Simulation summary

Within rev-vdW-DF2, the reaction CHCHCHCHCHO* + O* → CHCHCHCHCO* + OH* on Rh(111) (remark: not checked against measurements) is found to have a ΔE_rxn (species adsorbed separately) of -0.15 eV.

Within RPBE//rev-vdW-DF2, the reaction OH* → H* + O* on Pt(111) (remark: not checked against measurements) is found to have a ΔE_rxn (species adsorbed separately) of 0.11 eV.

The reaction N-H* + MoF6 → N-MoF5* + HF on F/NH-terminated amorphous Si3N4 (4.3 F nm⁻², 4.3 NH nm⁻²) (1.16 nm² supercell) was studied in optB88-vdW//r²SCAN+rVV10 (remark: not checked against measurements; its edge-sharing tetrahedra may be unusually reactive; one patch of a glass that a learned potential made; the slab has a lower form), where its ΔE_rxn (separated reactants → adsorbed products) equals -0.43 eV, its overall reaction energy, separated reactants to separated products equals -0.03 eV and its by-product desorption energy equals 0.41 eV.

Within rev-vdW-DF2, the surface reaction WO(OH)Cl2_ads → WO2Cl2_ads + H_ads on single-crystal W(110) (remark: this method puts whole depositions too far uphill; a pose with a barely broken bond is lower) is found to have a ΔE_rxn (species adsorbed separately) of -0.72 eV.

Within optB88-vdW//r²SCAN+rVV10, the reaction SnCl4 → SnCl3* + Cl* (opening one of the surface's Si-O bonds) on dried a-SiO2 substrate with strained Si exposed at the surface and free OH at 1.4 groups/nm² (1.45 nm² supercell) (remark: not checked against measurements; one patch of a glass that a learned potential made; the slab has a lower form) is found to have a ΔE_rxn (separated reactants → adsorbed products) of -2.41 eV.

The reaction F* + H* → HF(g) (recombinative desorption) at an atom of a step's edge and a top atom bonded to it (Si-F and C-H) on otherwise H-passivated 4H-SiC(000-1) surface with bilayer-high steps (2.62 nm² surface cell) was studied in ωB97M-V//r²SCAN+rVV10 (remark: not checked against measurements), where its ΔE_rxn (separated products) equals 4.49 eV, its reaction energy to the adsorbed products, before desorption equals 4.20 eV and its product desorption energy equals 0.29 eV.

the C2H5* + O* → C2H4* + OH* step on the (111) surface of Cu was studied in RPBE//rev-vdW-DF2 (remark: not checked against measurements), where its ΔE_rxn (species adsorbed separately) equals -0.38 eV.

Within r²SCAN+rVV10//rev-vdW-DF2, the loss of one H atom from adsorbed CH2CC to the Co/Si-terminated CoSi(100) surface, leaving CHCC* and H* (remark: not checked against measurements; the slab's lower magnetic state isn't used) is found to have a ΔE_rxn (species adsorbed separately) of 0.23 eV.

Within RPBE//rev-vdW-DF2, the reaction Al(Me-amd)(CH3)* → Al(Me-amd)* + CH3* on Ni(111) (Me-amd: N,N'-dimethylacetamidinate) (remark: this method puts whole depositions too far uphill) is found to have a ΔE_rxn (species adsorbed separately) of -0.75 eV.

The reaction OH* + EtSH → SEt* + H2O (EtSH = ethanethiol) on amorphous HfO2 film surface with an areal OH density of 6.7/nm² (1.19 nm² supercell) was studied in rev-vdW-DF2//r²SCAN+rVV10 (remark: not checked against measurements; one patch of a glass that a learned potential made), where its ΔE_rxn (separated reactants → adsorbed products) equals -0.65 eV, its overall reaction energy, separated reactants to separated products equals 0.15 eV, its annealed-surface reaction energy, separated reactants to separated products equals 0.07 eV and its by-product desorption energy equals 0.81 eV.

scission of surface-bound Al(CH3)I into surface-bound AlI and CH3 on the Al termination of θ-CuAl2(001) was studied in optB88-vdW//rev-vdW-DF2 (remark: this method puts whole depositions too far uphill), where its ΔE_rxn (species adsorbed separately) equals 0.29 eV.

SiOC(CH3)(CHC(CH3)(O))* → acac* + Si* on the Mo(321) surface (acac: acetylacetonate) was studied in optB88-vdW//rev-vdW-DF2 (remark: not checked against measurements), where its ΔE_rxn (species adsorbed separately) equals -0.65 eV.